DFT results

r²SCAN+rVV10 predicts that a 180° domain wall on the (010) plane of Pca2_1 ZrO2 (Pbca-like wall (tetragonal pattern reversed, polar layers in register), -1% biaxial strain across the polar axis) has a mean bond length of Zr (inside a domain) of 2.151 Å, a mean bond length of Zr (at the wall) of 2.149 Å and a mean bond length of Zr (at the moving wall's transition state) of 2.139 Å.